First-principles data

Crystal  Space group  Case  Theory  Remark  Result
lutetium silver sulfide (LuAgS2)  No. 141  -1.6% biaxial strain in the (100) plane  PBEsol  -  direction-averaged hole mass mh (harmonic mean) 0.421 m_e; strain energy per atom 4.433 meV/atom; average in-plane normal stress (+ tensile, − compressive) -2.299 GPa
Ti3Si5C8  No. 81  on the lattice of Zr3Si5C8  rSCAN  doubtful  direction-averaged hole mass mh (harmonic mean) 2.136 m_e
1T-hafnium disulphide  -  +3.38% shear strain between [1-100] and [0001]  LDA  -  direction-averaged hole mass mh (harmonic mean) 0.618 m_e; strain energy per atom 1.199 meV/atom; shear component of the stress tensor 0.511 GPa
silver scandium oxide (AgScO2)  No. 156  -  r2SCAN  doubtful  direction-averaged hole mass mh (harmonic mean) 2.952 m_e